{"formula": "CsCl-type ScRu", "xc": "LAK", "remark": "not checked against measurements", "product ρλ of resistivity and mean free path (constant mean free path) [×10⁻¹⁶ Ω m²]": 6.71}
{"formula": "Ag3Sb", "sg": "#59", "case": "r2SCAN-optimized geometry with lattice parameters a < c < b", "xc": "r²SCAN", "product ρλ of resistivity and mean free path (constant mean free path, along a) [×10⁻¹⁶ Ω m²]": 23.8, "product ρλ of resistivity and mean free path (constant mean free path, along b) [×10⁻¹⁶ Ω m²]": 31.0, "product ρλ of resistivity and mean free path (constant mean free path, along c) [×10⁻¹⁶ Ω m²]": 37.5, "product ρλ of resistivity and mean free path (constant mean free path, from the conductivity's mean over directions) [×10⁻¹⁶ Ω m²]": 29.7}
{"formula": "OsGe2", "sg": "C2/m", "case": "r2SCAN structure, axes b < c < a", "xc": "LAK", "remark": "its Fermi surface is small, so slight doping could change this greatly; it has a gap, or nearly one, in some functional, so may be no metal", "product ρλ of resistivity and mean free path (constant mean free path, from the conductivity's mean over directions) [×10⁻¹⁶ Ω m²]": 399}
{"formula": "CrB-type ZrPt", "case": "r2SCAN-optimized geometry with lattice parameters a < c < b", "xc": "LAK", "remark": "the lattice has imaginary phonons at 295 K in one or more functionals", "product ρλ of resistivity and mean free path (constant mean free path, along a) [×10⁻¹⁶ Ω m²]": 12.9, "product ρλ of resistivity and mean free path (constant mean free path, along b) [×10⁻¹⁶ Ω m²]": 23.3, "product ρλ of resistivity and mean free path (constant mean free path, along c) [×10⁻¹⁶ Ω m²]": 22.6, "product ρλ of resistivity and mean free path (constant mean free path, from the conductivity's mean over directions) [×10⁻¹⁶ Ω m²]": 18.2}
{"formula": "LuPdAl", "sg": "#189", "xc": "PBEsol", "remark": "not checked against measurements; the lattice has imaginary phonons at 295 K in one or more functionals", "product ρλ of resistivity and mean free path (constant mean free path, along a) [×10⁻¹⁶ Ω m²]": 18.7, "product ρλ of resistivity and mean free path (constant mean free path, along c) [×10⁻¹⁶ Ω m²]": 7.78, "product ρλ of resistivity and mean free path (constant mean free path, averaged over directions) [×10⁻¹⁶ Ω m²]": 12.7}
{"formula": "Na2Ca2Ta3O10", "sg": "#139", "case": "r2SCAN-relaxed structure", "xc": "r2SCAN with spin–orbit coupling", "product ρλ of resistivity and mean free path (constant mean free path, along a) [×10⁻¹⁶ Ω m²]": 33.0, "product ρλ of resistivity and mean free path (constant mean free path, along c) [×10⁻¹⁶ Ω m²]": 8750, "product ρλ of resistivity and mean free path (constant mean free path, from the conductivity's mean over directions) [×10⁻¹⁶ Ω m²]": 49.5}
{"formula": "AuCu3-type LaTl3", "case": "r2SCAN-relaxed structure", "xc": "r2SCAN with spin–orbit coupling", "product ρλ of resistivity and mean free path (constant mean free path) [×10⁻¹⁶ Ω m²]": 15.1}
{"formula": "NbO", "sg": "#221", "case": "r2SCAN-relaxed structure", "xc": "HSE06", "product ρλ of resistivity and mean free path (constant mean free path) [×10⁻¹⁶ Ω m²]": 13.3}